Computed values

Q: What does PBE+SOC give for an Au atom occupying a Pt lattice site (AuPt) in C15 CaPt2 in Fd-3m (25% Au)?
A: The average DOS within approximately ±0.4 eV of the Fermi level is 0.521 states/eV per atom.

Task: estimate the LDA result for CdSnAs2(11-20) in R-3m (8.0 Å film).
Answer: work function Φ 4.92 eV

Task: estimate the SevenNet-l3i5 (machine-learned potential) result for Ba2SrZr2Nb2O12 in R-3m.
Answer: elastic constant C44 108.2 GPa, Γ-point frequency of the computational cell's topmost phonon branch 824.1 cm-1, Poisson's ratio (Voigt–Reuss–Hill average) 0.264, polycrystalline longitudinal sound velocity 7.222 km s⁻¹, shear sound speed (polycrystalline) 4.088 km s⁻¹ and Debye temperature ΘD from the average sound velocity 549.6 K

Task: estimate the r²SCAN result for Na6ZnGe2(010) in C2/m (10.4 Å film).
Answer: average nearest-neighbor distance ⟨dNN⟩ 2.763 Å, geometric slab thickness excluding atomic radii 8.193 Å and shortest interatomic contact 2.373 Å

Task: estimate the PBEsol result for a Si atom occupying a Ga lattice site (SiGa) in CuPt-ordered InGaAs2 in R3m (under +0.8% of biaxial strain in the (0001) plane ({111} on the underlying cubic axes), 1 in 7).
Answer: calculated occupied-unoccupied gap 0.000 eV

Task: estimate the PBEsol result for Cu3Mg2CdP4 in P-42m.
Answer: enthalpy of formation -0.09 eV/atom

Q: What does PBE give for Li2MnFeAs2O8 in Pmc2_1 (remark: not the ground state)?
A: The maximum local spin moment is 4.119 μB and the mixing energy relative to LiMnAsO4 and LiFeAsO4 in the Pnma structure is 2.358 meV atom⁻¹.

Task: estimate the r2SCAN+rVV10 result for an atomically thin sheet of r-BN in R3m (1 layer).
Answer: ionization energy 6.04 eV

Q: What does PBEsol give for a neutral Zr vacancy (VZr) in HfZr2CN2 in P-3m1 (24-atom cell)?
A: The mean outward relaxation of the nearest neighbours around the defect is 0.089 Å and the largest displacement magnitude among host-lattice atoms is 0.109 Å.

Task: estimate the PBEsol result for B2NAs in Cm.
Answer: calculated density 4.846 g/cm^3, average nearest-neighbor distance ⟨dNN⟩ 1.699 Å, a 15.52 Å, cell length b 2.969 Å, c-axis lattice parameter 4.934 Å and interaxial angle β in the conventional cell 90.14 degrees

Q: What does optB88-vdW give for the (0001) surface of Rh2O3 in R-3c (4.6 Å film)?
A: The surface energy is 1.50 J/m².

Q: What does PET-MAD-S 1.6 (machine-learned potential) give for a neutral P vacancy (VP) (site 1 of 2) in KYPt2P2 in Pmm2 (24-atom cell, from the pure elements)?
A: The formation enthalpy is 1.96 eV.

Task: estimate the PBE result for 3C-SiC.
Answer: enthalpy of formation -0.27 eV/atom
In the lab, it shows a formation enthalpy of -62.7 kJ/mol (3C, 298 K).

Q: What does PBE give for YSc4N5(100) in C2/m (4.6 Å film) (remark: doubtful: it includes the strain energy of another functional's geometry)?
A: The surface energy is 3.19 J/m².

Task: estimate the PBE result for Hf2Ta3 in C2/m.
Answer: average DOS within approximately ±0.2 eV of the Fermi level 1.304 states/eV per atom

Q: What does PBEsol+SOC give for TaNbC2(11-20) in P-6m2 (5.5 Å film)?
A: The work function Φ is 4.11 eV.

Q: What does PBE give for B2 FeCo(110) in Pm-3m (16.1 Å film)?
A: The average DOS within approximately ±0.2 eV of the Fermi level is 0.619 states/eV per atom, the electron spin polarization in an energy window around EF is -55.80 % and the maximum local spin moment is 2.920 μB.

Task: estimate the LDA result for tetragonal GeO2(100) (4.4 Å film).
Answer: ionization energy 8.88 eV

Q: What does GFN1-xTB (tight binding) give for a Sb atom occupying a W lattice site (SbW) in NbWS3Se in P3m1 (1 in 4) (remark: doubtful: it relaxed to a cell whose proportions differ from the given one's by over 8%)?
A: The average DOS within approximately ±0.4 eV of the Fermi level is 0.686 states/eV per atom.

Q: What does BLYP+D3 give for a neutral Se vacancy (VSe) (site 2 of 5) in Ga8Te2Se5S in Pm (32-atom cell, from the pure elements) (remark: doubtful: it includes the strain energy of another functional's geometry)?
A: The formation enthalpy is 2.97 eV.

Q: What does r²SCAN give for an atomically thin sheet of InGaSSe (remark: doubtful)?
A: The ionization energy is 6.10 eV.

Task: estimate the PBE result for an In atom occupying a Zn lattice site (InZn) in KZnP in P6_3/mmc (under -1% of biaxial strain in the (0001) plane, 1 in 8).
Answer: substitution energy 1.41 eV

Task: estimate the PBE result for a S atom occupying an I lattice site (SI) in scheelite-type KO4I (1 in 4).
Answer: a 5.797 Å, c-axis lattice parameter 13.21 Å, ⟨dNN⟩ (dopant site, 4-fold coordination) 1.495 Å and volume change per atom -1.994 %

Q: What does r²SCAN give for Cd6ZnHg3Se2Te8 in C2?
A: The me* is 0.05 m_0.